First-principles data

r2SCAN+rVV10 run on Th5SbTe4 (P4/mmm, No. 123) finished: highest zone-centre line's slope with pressure = 2.76 cm⁻¹ per GPa, highest zone-centre line's Grüneisen parameter = 1.82, highest Raman-active line's slope with pressure = 2.88 cm⁻¹ per GPa, least Grüneisen parameter of a zone-centre line above 50 cm⁻¹ = 1.49, bulk modulus under hydrostatic pressure = 89 GPa, highest vibration at Γ, without the longitudinal shift = 136 cm⁻¹
DFT (PBEsol) run on Pb2O3 (P2_1/c, No. 14) finished: highest zone-centre line's slope with pressure = 7.53 cm⁻¹ per GPa, highest zone-centre line's Grüneisen parameter = 1.05, highest Raman-active line's slope with pressure = 7.53 cm⁻¹ per GPa, least Grüneisen parameter of a zone-centre line above 50 cm⁻¹ = -0.69, bulk modulus under hydrostatic pressure = 76 GPa, highest vibration at Γ, without the longitudinal shift = 546 cm⁻¹
DFT (PBEsol) run on InGeTe (R-3m, No. 166) finished: highest zone-centre line's slope with pressure = 3.78 cm⁻¹ per GPa, highest zone-centre line's Grüneisen parameter = 0.35, highest Raman-active line's slope with pressure = 3.78 cm⁻¹ per GPa, least Grüneisen parameter of a zone-centre line above 50 cm⁻¹ = 0.29, bulk modulus under hydrostatic pressure = 23 GPa, highest vibration at Γ, without the longitudinal shift = 249 cm⁻¹
r2SCAN+U run on Mo3Mg2O8 (P6_3mc, No. 186) finished: highest zone-centre line's slope with pressure = 4.32 cm⁻¹ per GPa, highest zone-centre line's Grüneisen parameter = 0.88, highest Raman-active line's slope with pressure = 4.22 cm⁻¹ per GPa, least Grüneisen parameter of a zone-centre line above 50 cm⁻¹ = 0.31, bulk modulus under hydrostatic pressure = 175 GPa, highest vibration at Γ, without the longitudinal shift = 853 cm⁻¹